At the PBE0-D3(BJ)/SMD//B3LYP-D4 level, the aqueous oxidation of the Si-Si bond of Si(GeH3)(SiH3)(OH)-SiH3 (a cluster model of SiGe) by peracetic acid (stepwise oxidation mechanism, 3 additional explicit waters, etchant concentration 1 mol/L) (remark: this method missed its lab check) shows a ΔG_RC relative to isolated reactants (T = 25 °C) of 19.1 kJ/mol, a ΔG‡(TS1) relative to separated reactants (Si–O formation + 2 H transfers, 25 °C) of 76.3 kJ/mol, a G_rel of the 1st intermediate (adduct, T = 25 °C, referenced to separated reactants) of 71.0 kJ/mol, a relative Gibbs energy of TS2 (hydrogen transfer, 25 °C, separated reactants as zero) of 74.8 kJ/mol, a Gibbs free energy change from the separated reactants to the second intermediate, an adduct, at 25 °C of 74.9 kJ/mol and a Gibbs energy of the third transition state relative to the separated reactants (Si-O forms, Si-Si breaks, O-O breaks and 3 H transfers, 25 °C) of 82.7 kJ/mol.